First-principles data

HfTaCN in P-3m1, (10-11) surface / DFT (r2SCAN) / surface energy 2.57 J/m²
Cs6Ta5ReOCl4F30 in P1, (1-31) slab / r2SCAN+rVV10 (remark: perhaps lowered by a distortion) / surface energy 0.19 J/m²
(BF3)(SOClF)(CF4)2 in P1, (1-10) slab / r2SCAN+D4 / surface energy 0.07 J/m²
ThIrSn in P-62m, (10-10) slab / DFT (LDA) / surface energy 1.57 J/m²
sulvanite (Cu3VS4), (211) slab / r2SCAN+rVV10 (remark: may be polar) / surface energy 0.88 J/m²
NaAl(CN2)2 in C2/m, (010) slab / DFT (r2SCAN) / surface energy 0.33 J/m²
TlBa2NbO6 in R-3m, (11-23) slab / DFT (r2SCAN) (remark: perhaps lowered by a distortion) / surface energy 0.84 J/m²
rhombohedral BiI3 in R-3, (0001) surface / r2SCAN+rVV10 / surface energy 0.10 J/m²
YMgAl in P6_3/mmc, (10-14) slab / DFT (PBEsol) / surface energy 1.06 J/m²
4H-Ge in P63/mmc, (10-13) surface / DFT (r2SCAN) / surface energy 1.17 J/m² [observed: Ge (Fd-3m): surface energy = 1.06 J/m² ({111} implied)]
Mo2C in Pbcn, (111) surface / DFT (LDA) / surface energy 3.14 J/m²
Al11O15N in P1, (101) slab / DFT (r2SCAN) / surface energy 1.99 J/m²